Calculated properties

Formula	System	Theory	Remark	Result
clean Ru(0001) surface	reaction Ru(tmm)(CO)3 → Ru(tmm)(CO)3* (between the inhibitors; Ru(tmm)(CO)3 = tricarbonyl(trimethylenemethane)ruthenium) at a full inhibitor layer of benzaldehyde (bound by benzaldehyde → C7H5O* + ½ H2; 2.5 per nm²), less one molecule per cell,, 1.57 nm² cell, gas at 10 Pa	transition-state theory on optB88-vdW//r2SCAN+rVV10	not checked against measurements; from a constrained structure, not a true saddle; the inhibitors move aside, over an unknown barrier; the top may be a constrained point on the way into the layer; with estimated vibrations	log10 of the rate constant from the adsorbed state in s⁻¹ at 250 °C 6.6
amorphous SiO2 with 4.1×10¹⁴ OH/cm²	reaction O-H* + HfCpCl3 → O-Hf(C5H5)Cl2* + HCl (HfCpCl3 = trichloro(cyclopentadienyl)hafnium) at a full inhibitor layer of (dimethylamino)trimethylsilane (bound by SiMe3(NMe2) + H* → SiC3H9* + C2H7N; 2.8 per nm²), 1.45 nm² cell, gas at 10 Pa	transition-state theory on ωB97M-V//r2SCAN+rVV10	not checked against measurements; one patch of a glass that a learned potential made; the slab has a lower form; with estimated vibrations	log10 of the rate constant from the adsorbed state in s⁻¹ at 250 °C -7.2
clean Mo(110) surface	reaction MoO2Cl2 → MoO2Cl* + Cl* at a full inhibitor layer of hexafluoroacetylacetone (enol) (bound by Hhfac → C5HO2F6* + ½ H2; 2.6 per nm²), less one molecule per cell,, 1.54 nm² cell, gas at 10 Pa	transition-state theory on rev-vdW-DF2//r2SCAN+rVV10	not checked against measurements; with estimated vibrations	log10 of the rate constant from the adsorbed state in s⁻¹ at 400 °C 12.3
β-phase Si3N4(0001) covered by 6.0 OH and 6.0 NH per nm²	reaction N-H* + Hf(NO3)4 → N-Hf(NO3)3* + HNO3, 1.50 nm² cell, gas at 10 Pa	transition-state theory on ωB97M-V//r2SCAN+rVV10	r2SCAN+rVV10 missed its lab check on sticking probabilities; includes a surface proton's move; other bonds change too; the slab has a lower form; with estimated vibrations	log10 of the rate constant from the adsorbed state in s⁻¹ at 250 °C -12.8
TiN(111), with a full layer of O in the places of the next N, and H on one O in three	reaction O-H* + MoO2Cl2 → O-MoOCl2(OH)* at a full inhibitor layer of trimethoxy(propyl)silane (bound by Si(nPr)(OMe)3 + H* → SiC5H13O2* + CH4O; 1.8 per nm²), 1.62 nm² cell, gas at 10 Pa	transition-state theory on optB88-vdW//r2SCAN+rVV10	not checked against measurements; from a constrained structure, not a true saddle; the adsorbed precursor is ionized, so this holds only at about one per cell; with estimated vibrations	log10 of the rate constant from the adsorbed state in s⁻¹ at 400 °C 11.8
amorphous HfO2 with 6.7×10¹⁴ OH/cm²	reaction EtOH → OEt* + H* (by O-H scission; EtOH = ethanol), 1.19 nm² cell, gas at 10 Pa	transition-state theory on ωB97M-V//r2SCAN+rVV10	r2SCAN+rVV10 missed its lab check on sticking probabilities; one patch of a glass that a learned potential made; with estimated vibrations	log10 of the rate constant from the adsorbed state in s⁻¹ at 250 °C 7.7
clean W(110) surface	reaction [C5H7O2]* + Mo(CO)6 → [C5H7O2]Mo(CO)5* + CO at a full inhibitor layer of acetylacetone (enol) (bound by Hacac → C5H7O2* + ½ H2; 2.7 per nm²), 1.48 nm² cell, gas at 10 Pa	transition-state theory on optB88-vdW//r2SCAN+rVV10	not checked against measurements; with estimated vibrations	log10 of the rate constant from the adsorbed state in s⁻¹ at 250 °C -8.0
amorphous Al2O3 with 7.2 OH per nm²	reaction O-[C4H12NSi]* + MoO2Br2 → O-MoOBr2(O[C4H12NSi])* at a full inhibitor layer of bis(dimethylamino)dimethylsilane (bound by SiMe2(NMe2)2 + H* → SiC4H12N* + C2H7N; 1.8 per nm²), 1.11 nm² cell, gas at 10 Pa	transition-state theory on optB88-vdW//r2SCAN+rVV10	not checked against measurements; from a constrained structure, not a true saddle; one patch of a glass that a learned potential made; the slab has a lower form; with estimated vibrations	log10 of the rate constant from the adsorbed state in s⁻¹ at 400 °C -4.5
amorphous Ta2O5 with 4.7×10¹⁴ OH/cm²	reaction [C6H6N]* + MoO2Cl2 → Cl* + [C6H6N]MoO2Cl at a full inhibitor layer of aniline (bound by aniline + OH* → C6H6N* + H2O; 3.9 per nm²), less one molecule per cell,, 1.27 nm² cell, gas at 10 Pa	transition-state theory on optB88-vdW//r2SCAN+rVV10	not checked against measurements; one patch of a glass that a learned potential made; the slab has a lower form; with estimated vibrations	log10 of the rate constant from the adsorbed state in s⁻¹ at 400 °C 7.5
hydroxylated monoclinic ZrO2(-111) with 4.5 bridging OH nm⁻²	reaction O-H* + RuCpEt(CO)2 → O-Ru(C5H5)(CO)2* + C2H6 (RuCpEt(CO)2 = dicarbonyl(cyclopentadienyl)(ethyl)ruthenium), 1.33 nm² cell, gas at 10 Pa	transition-state theory on optB88-vdW//r2SCAN+rVV10	r2SCAN+rVV10 missed its lab check on sticking probabilities; the saddle may be that of another motion; with estimated vibrations	log10 of the rate constant from the adsorbed state in s⁻¹ at 250 °C -1.5